Simulation summary

Q: What does LDA give for SiO2 (space group Fd-3m)?
A: The energy relative to the P41212 structure is 17.09 meV/atom.